Calculated properties

| compound | system | method | remark | result |
|---|---|---|---|---|
| clean (0001) facet of Co | reaction AlMe3 → AlMe2* + Me* (AlMe3 = trimethylaluminium), 0.84 nm² slab cell, gas phase at 10 Pa | transition-state theory on optB88-vdW//r2SCAN+rVV10 | r2SCAN+rVV10 missed its lab check on sticking probabilities; a lower, reacted state exists; no saddle was found; the adsorbed molecule has a nearly broken bond; the product can fall back, so it assumes a further step that takes 1 s | log10 of the net rate per site in s⁻¹, ignoring competing reactions (150 °C) 4.4; log10 of the net rate per site in s⁻¹, ignoring competing reactions (250 °C) 1.4; log10 of the net rate per site in s⁻¹, ignoring competing reactions (350 °C) -0.9; log10 of the net rate per site in s⁻¹, ignoring competing reactions (450 °C) -2.6 |
| clean (110) facet of Mo | reaction [C6H12BO2]* + MoCl5 → Cl* + [C6H12BO2]MoCl4* at a full inhibitor layer of pinacolborane (bound by HBpin → BC6H12O2* + ½ H2; 2.6 per nm²), 1.54 nm² slab cell, gas phase at 10 Pa | transition-state theory on r2SCAN+rVV10 | not checked against measurements; each molecule is taken to wait as the bound ion; from a constrained structure, not a true saddle; the adsorbed precursor is ionized, so this holds only at about one per cell; the final products' energy is unknown; with estimated vibrations | log10 of the net rate per site in s⁻¹, ignoring competing reactions (250 °C) -22.1; log10 of the net rate per site in s⁻¹, ignoring competing reactions (400 °C) -14.5; log10 of the net rate per site in s⁻¹, ignoring competing reactions (550 °C) -10.0 |
| clean (110) facet of W | reaction Mo(CO)6 → Mo(CO)5* + CO* at a full inhibitor layer of thiophene (bound by thiophene → C4H4S*; 2.7 per nm²), less one molecule per cell,, 1.48 nm² slab cell, gas phase at 10 Pa | transition-state theory on optB88-vdW//r2SCAN+rVV10 | not checked against measurements; an upper limit; other bonds change too; with estimated vibrations | log10 of the net rate per site in s⁻¹, ignoring competing reactions (150 °C) 4.2; log10 of the net rate per site in s⁻¹, ignoring competing reactions (250 °C) 4.2; log10 of the net rate per site in s⁻¹, ignoring competing reactions (350 °C) 4.1 |
| amorphous Al2O3 surface with an OH density of 7.2 nm⁻² | reaction [C2H5O]* + Mo(NtBu)2(NMe2)2 → NMe2* + [C2H5O]Mo(NtBu)2(NMe2) (Mo(NtBu)2(NMe2)2 = bis(tert-butylimido)bis(dimethylamido)molybdenum) at a full inhibitor layer of ethanol (bound by EtOH + OH* → C2H5O* + H2O; 5.4 per nm²), 1.11 nm² slab cell, gas phase at 10 Pa | transition-state theory on ωB97M-V//r2SCAN+rVV10 | not checked against measurements; crowded by its periodic images; from a constrained structure, not a true saddle; in the adsorbed product the ligand only bridges to the surface; one patch of a glass that a learned potential made; the constraint may raise the top; the products lie above the transition state; the slab has a lower form; with estimated vibrations | log10 of the net rate per site in s⁻¹, ignoring competing reactions (150 °C) -16.2; log10 of the net rate per site in s⁻¹, ignoring competing reactions (250 °C) -14.2; log10 of the net rate per site in s⁻¹, ignoring competing reactions (350 °C) -12.8 |
| hydroxylated m-ZrO2(-111) with 4.5 bridging OH/nm² | reaction O-[C3H9Si]* + Ru(EtCp)2 → O-Ru(EtCp)* + [C3H9Si]EtCp (Ru(EtCp)2 = bis(ethylcyclopentadienyl)ruthenium) at a full inhibitor layer of (dimethylamino)trimethylsilane (bound by SiMe3(NMe2) + H* → SiC3H9* + C2H7N; 3.0 per nm²), 1.33 nm² slab cell, gas phase at 10 Pa | transition-state theory on rev-vdW-DF2//r2SCAN+rVV10 | not checked against measurements; from a constrained structure, not a true saddle; the final products' energy is unknown; with estimated vibrations | log10 of the net rate per site in s⁻¹, ignoring competing reactions (150 °C) -70.5; log10 of the net rate per site in s⁻¹, ignoring competing reactions (250 °C) -57.4; log10 of the net rate per site in s⁻¹, ignoring competing reactions (350 °C) -48.5 |
| clean (0001) facet of Ru | reaction Mo(cht)(CO)3 → C10H7MoO3* + H* (by C-H scission; Mo(cht)(CO)3 = tricarbonyl(cycloheptatriene)molybdenum), 1.01 nm² slab cell, gas phase at 10 Pa | transition-state theory on rev-vdW-DF2//r2SCAN+rVV10 | this method missed its lab check on sticking probabilities; assumes that the H is carried off; other bonds change too; the adsorbed molecule has a nearly broken bond | log10 of the net rate per site in s⁻¹, ignoring competing reactions (150 °C) 3.6; log10 of the net rate per site in s⁻¹, ignoring competing reactions (250 °C) 4.1; log10 of the net rate per site in s⁻¹, ignoring competing reactions (350 °C) 4.1; log10 of the net rate per site in s⁻¹, ignoring competing reactions (450 °C) 4.1 |
| bare (100) face of TiN | reaction [C2H5O]* + HfCl4 → Cl* + [C2H5O]HfCl3 at a full inhibitor layer of ethanol (bound by EtOH → C2H5O* + ½ H2; 6.7 per nm²), 1.78 nm² slab cell, gas phase at 10 Pa | transition-state theory on r2SCAN+rVV10 | not checked against measurements; from a constrained structure, not a true saddle; in the adsorbed product the ligand only bridges to the surface; the constraint may raise the top; with estimated vibrations | log10 of the net rate per site in s⁻¹, ignoring competing reactions (150 °C) -15.6; log10 of the net rate per site in s⁻¹, ignoring competing reactions (250 °C) -12.7; log10 of the net rate per site in s⁻¹, ignoring competing reactions (350 °C) -10.6 |
| amorphous SiO2 with 4.1 OH per nm² | reaction O-H* + Ge2H6 → O-GeH2(GeH3)* + H2, 1.45 nm² cell, gas at 10 Pa | transition-state theory on optB88-vdW//r2SCAN+rVV10 | r2SCAN+rVV10 missed its lab check on sticking probabilities; one patch of a glass that a learned potential made; the slab has a lower form | log10 of the net rate per site in s⁻¹, ignoring competing reactions (150 °C) -11.5; log10 of the net rate per site in s⁻¹, ignoring competing reactions (250 °C) -9.3; log10 of the net rate per site in s⁻¹, ignoring competing reactions (350 °C) -7.8; log10 of the net rate per site in s⁻¹, ignoring competing reactions (450 °C) -6.7 |
| clean (111) facet of Cu | reaction Ru(dmbd)(CO)3 → Ru(dmbd)(CO)2* + CO* (Ru(dmbd)(CO)3 = tricarbonyl(2,3-dimethylbutadiene)ruthenium) at a full inhibitor layer of acetic acid (bound by AcOH → C2H3O2* + ½ H2; 6.7 per nm²), 1.48 nm² slab cell, gas phase at 10 Pa | transition-state theory on optB88-vdW//r2SCAN+rVV10 | not checked against measurements; a higher saddle may lie on the way; a product has no bond to the surface, and might desorb; a surface atom is drawn up, over an unknown barrier; from a constrained structure, not a true saddle; the product can fall back, so it assumes a further step that takes 1 s; with estimated vibrations | log10 of the net rate per site in s⁻¹, ignoring competing reactions (150 °C) -32.2; log10 of the net rate per site in s⁻¹, ignoring competing reactions (250 °C) -29.2; log10 of the net rate per site in s⁻¹, ignoring competing reactions (350 °C) -27.2 |
| amorphous Ta2O5 surface with an OH density of 4.7 nm⁻² | reaction O-H* + Ru(EtCp)2 → O-Ru(EtCp)* + EtCpH (Ru(EtCp)2 = bis(ethylcyclopentadienyl)ruthenium) at a full inhibitor layer of (dimethylamino)trimethylsilane (bound by SiMe3(NMe2) + H* → SiC3H9* + C2H7N; 3.9 per nm²), 1.27 nm² slab cell, gas phase at 10 Pa | transition-state theory on ωB97M-V//r2SCAN+rVV10 | not checked against measurements; crowded by its periodic images; from a constrained structure, not a true saddle; one patch of a glass that a learned potential made; the final products' energy is unknown; the slab has a lower form; with estimated vibrations | log10 of the net rate per site in s⁻¹, ignoring competing reactions (150 °C) -74.5; log10 of the net rate per site in s⁻¹, ignoring competing reactions (250 °C) -60.7; log10 of the net rate per site in s⁻¹, ignoring competing reactions (350 °C) -51.3 |
| amorphous HfO2 with 6.7 OH per nm² | reaction O-H* + Hf(NEtMe)4 → O-Hf(NEtMe)3* + HNEtMe (Hf(NEtMe)4 = tetrakis(ethylmethylamido)hafnium) at a full inhibitor layer of acetylacetone (enol) (bound by Hacac + OH* → C5H7O2* + H2O; 3.3 per nm²), less one molecule per cell,, 1.19 nm² cell, gas at 10 Pa | transition-state theory on rev-vdW-DF2//r2SCAN+rVV10 | not checked against measurements; crowded by its periodic images; one patch of a glass that a learned potential made; with estimated vibrations | log10 of the net rate per site in s⁻¹, ignoring competing reactions (150 °C) -23.4; log10 of the net rate per site in s⁻¹, ignoring competing reactions (250 °C) -20.6; log10 of the net rate per site in s⁻¹, ignoring competing reactions (350 °C) -18.7 |
| amorphous Si3N4 with 4.3×10¹⁴ cm⁻² NH2 and 4.3×10¹⁴ cm⁻² NH | reaction N-H* + HfCp(NMe2)3 → N-Hf(C5H5)(NMe2)2* + HNMe2 (HfCp(NMe2)3 = (cyclopentadienyl)tris(dimethylamido)hafnium) at a full inhibitor layer of methanesulfonic acid (bound by MeSO3H + NH2* → CH3SO3* + NH3; 3.4 per nm²), 1.16 nm² slab cell, gas phase at 10 Pa | transition-state theory on HSE06-D3(BJ)//r2SCAN+rVV10 | not checked against measurements; a spectator ligand has slipped on or left its metal; from a constrained structure, not a true saddle; its edge-sharing tetrahedra may be unusually reactive; one patch of a glass that a learned potential made; the slab has a lower form; with estimated vibrations | log10 of the net rate per site in s⁻¹, ignoring competing reactions (150 °C) -26.2; log10 of the net rate per site in s⁻¹, ignoring competing reactions (250 °C) -22.0; log10 of the net rate per site in s⁻¹, ignoring competing reactions (350 °C) -19.1 |